When an ordinary near-interface O atom in the a-Al<sub>2</sub>O<sub>3</sub>/SnO(001) system (2.6 Å into the amorphous Al2O3 from interface 2, total charge +1, reaction: O-H → H on another O, sought towards the channel's middle) is calculated with HSE06+D3(BJ) + transition-state theory with a kT/h prefactor (remark: one path at one site in one model; not checked against measurements), the log10 of the zero-point-corrected reverse rate per second (at 125 °C) is -1.3 and the log10 of the zero-point-corrected reverse rate per second (at 400 °C) is 4.8. When an As dangling bond (backed by two Ga and one In) near the interface of Al2O3 on In0.5Ga0.5As(110) (1.1 Å into the In0.5Ga0.5As from interface 2, the lower (110) face of In0.5Ga0.5As against Al2O3, total charge 0, reaction: As-H → bare As + H in a nearby bond) is calculated with HSE06 + transition-state theory with a kT/h prefactor (remark: one path at one site in one model; the bonds that change differ from those named; the products have a lower arrangement; not checked against measurements), the log10 of the zero-point-corrected reverse rate per second (at 125 °C) is 8.2 and the log10 of the zero-point-corrected reverse rate per second (at 400 °C) is 10.4. When a threefold-coordinated Si atom (two Si neighbors, one O neighbor, one dangling bond) near the substrate interface in Si(001)/SiO<sub>2</sub>/HfO<sub>2</sub> model 2 (0.5 Å into the Si from interface 1, the upper (001) face of Si against SiO2, total charge 0, reaction: Si• + HF → Si-F + H) is calculated with HSE06 + transition-state theory with a kT/h prefactor (remark: one path at one site in one model; the released atom ends up bonded, not free; an end point may not be fully relaxed; not checked against measurements), the log10 of the zero-point-corrected reverse rate per second (at 125 °C) is -24.2 and the log10 of the zero-point-corrected reverse rate per second (at 400 °C) is -8.8. When oxygen vacancy near the a-La<sub>2</sub>O<sub>3</sub>/a-SiO<sub>2</sub> interface (0.3 Å into the amorphous SiO2 from interface 1, total charge 0, reaction: the O vacancy + H2 → 2 H on its cations) is calculated with HSE06 + transition-state theory with a kT/h prefactor (remark: one path at one site in one model; may include a change elsewhere in the stack; not checked against measurements), the log10 of the zero-point-corrected reverse rate per second (at 125 °C) is 0.1 and the log10 of the zero-point-corrected reverse rate per second (at 400 °C) is 5.6. When a regular Si-Si bond near the interface of SiO2 on Si0.75Ge0.25(001) strained to Si (1.5 Å into the Si0.75Ge0.25 from interface 1, total charge 0, reaction: Si-Si + HF → Si-F + H-Si) is calculated with HSE06 + transition-state theory with a kT/h prefactor (remark: one path at one site in one model; more than one step, with one saddle converged; not checked against measurements), the log10 of the zero-point-corrected reverse rate per second (at 125 °C) is -9.0 and the log10 of the zero-point-corrected reverse rate per second (at 400 °C) is 0.2. We ran HISS + transition-state theory with a kT/h prefactor on an O vacancy near the interface of orthorhombic HfO2(100) on amorphous SiO2 (5.0 Å into the amorphous SiO2 from interface 1, total charge 0, reaction: Si-Si + a free H atom → Si• + H-Si, or a bridge of H) (remark: one path at one site in one model; an end point may not be fully relaxed; may include a change elsewhere in the stack; more than one step, with one saddle converged; the path dips below its end; not checked against measurements) and found that its log10 of the zero-point-corrected reverse rate per second (at 125 °C) is -1.2 and its log10 of the zero-point-corrected reverse rate per second (at 400 °C) is 4.8. We ran RPBE + transition-state theory with a kT/h prefactor on a Si dangling bond (backed by two Si and one O) near the interface of HfO2 on Si(001) (0.6 Å into the Si from interface 2, the lower (001) face of Si against HfO2, total charge 0, reaction: Si• + H2O → Si-OH + H) (remark: one path at one site in one model; the released atom ends up bonded, not free; more than one step, with one saddle converged; not checked against measurements) and found that its log10 of the zero-point-corrected reverse rate per second (at 125 °C) is -0.5 and its log10 of the zero-point-corrected reverse rate per second (at 400 °C) is 5.2. When a normal Ge-Ge bond in the near-interface region of GeO<sub>2</sub> on (001)-oriented Ge (model 2) (0.0 Å into the Ge from interface 1, total charge +1, reaction: Ge-H-Ge → Ge-Ge + H on a nearby anion) is calculated with HISS + transition-state theory with a kT/h prefactor (remark: one path at one site in one model; the products have a lower arrangement; not checked against measurements), the log10 of the zero-point-corrected reverse rate per second (at 125 °C) is -15.7 and the log10 of the zero-point-corrected reverse rate per second (at 400 °C) is -3.8. When near-interfacial oxygen vacancy in the SiO<sub>2</sub>/GaN(1-100) system (0.7 Å into the amorphous SiO2 from interface 1, total charge 0, reaction: the O vacancy + H2 → 2 H on its cations) is calculated with HSE06 + transition-state theory with a kT/h prefactor (remark: one path at one site in one model; an end point may not be fully relaxed; the end differs between HSE06 and r2SCAN; not checked against measurements), the log10 of the zero-point-corrected reverse rate per second (at 125 °C) is 0.4 and the log10 of the zero-point-corrected reverse rate per second (at 400 °C) is 5.7. When an N dangling bond with three Ga back bonds close to the interface of Al<sub>2</sub>SiO<sub>5</sub> on (0001) GaN (1.1 Å into the GaN from interface 2, the N face, (000-1), of GaN against Al2SiO5, total charge +1, reaction: among the atoms of N-H + H on an anion, a step that breaks N-H and O-H and forms N-H and O-H) is calculated with HISS + transition-state theory with a kT/h prefactor (remark: one path at one site in one model; a more direct path may be much lower; more than one step, with one saddle converged; not checked against measurements), the log10 of the zero-point-corrected reverse rate per second (at 125 °C) is -9.9 and the log10 of the zero-point-corrected reverse rate per second (at 400 °C) is -0.3. When oxygen vacancy near the a-Y<sub>2</sub>O<sub>3</sub>/a-SiO<sub>2</sub> interface (1.3 Å into the amorphous Y2O3 from interface 1, total charge 0, reaction: among the atoms of the O vacancy + H2, a step that breaks Y-O, Y-H, Y-O and Y-H and forms Y-H, Y-O, Y-H and Y-H) is calculated with r2SCAN + transition-state theory with a kT/h prefactor (remark: one path at one site in one model; a more direct path may be much lower; an end point may not be fully relaxed; more than one step, with one saddle converged; the path dips below its end; not checked against measurements), the log10 of the zero-point-corrected reverse rate per second (at 125 °C) is -2.8 and the log10 of the zero-point-corrected reverse rate per second (at 400 °C) is 3.9. When a regular Si-O bond near the interface of SiO<sub>2</sub> on Si(001) (0.7 Å into the amorphous SiO2 from interface 1, total charge 0, reaction: among the atoms of Si-O + HF, a step that breaks F-H and forms Si-F and O-H) is calculated with r2SCAN+rVV10 + transition-state theory with a kT/h prefactor (remark: one path at one site in one model; a more direct path may be much lower; not checked against measurements), the log10 of the zero-point-corrected reverse rate per second (at 125 °C) is 9.7 and the log10 of the zero-point-corrected reverse rate per second (at 400 °C) is 11.2. We ran RPBE + transition-state theory with a kT/h prefactor on an In-centred dangling bond with As₂O₂ back-bonding near the In-terminated InAs(001)/Al<sub>2</sub>O<sub>3</sub> interface (1.0 Å into the InAs from interface 1, the upper cation-terminated (001) face of InAs against Al2O3, total charge 0, reaction: In• + NH3 → In-NH2 + H) (remark: one path at one site in one model; an end point may not be fully relaxed; may include a change elsewhere in the stack; the released atom ends up bonded, not free; not checked against measurements) and found that its log10 of the zero-point-corrected reverse rate per second (at 125 °C) is 3.0 and its log10 of the zero-point-corrected reverse rate per second (at 400 °C) is 7.3. We ran HSE06+D3(BJ) + transition-state theory with a kT/h prefactor on an O vacancy near the interface between amorphous SiO<sub>2</sub> and monolayer MoS<sub>2</sub>, SiO<sub>2</sub> on top (4.5 Å into the amorphous SiO2 from interface 1, total charge 0, reaction: Si-Si + a free H atom → Si• + H-Si, or a bridge of H) (remark: one path at one site in one model; may include a change elsewhere in the stack; not checked against measurements) and found that its log10 of the zero-point-corrected reverse rate per second (at 125 °C) is 5.5 and its log10 of the zero-point-corrected reverse rate per second (at 400 °C) is 8.7. We ran HISS + transition-state theory with a kT/h prefactor on a Ge dangling bond backed by two Si and one Ge near the interface of SiO<sub>2</sub> on relaxed Si<sub>0.5</sub>Ge<sub>0.5</sub>(001) (0.5 Å into the Si0.5Ge0.5 from interface 2, total charge +1, reaction: Ge-H + H in a bond of the channel → bare Ge + H2) (remark: one path at one site in one model; the same calculation in HSE06 missed its lab check) and found that its log10 of the zero-point-corrected reverse rate per second (at 125 °C) is 3.4 and its log10 of the zero-point-corrected reverse rate per second (at 400 °C) is 7.5.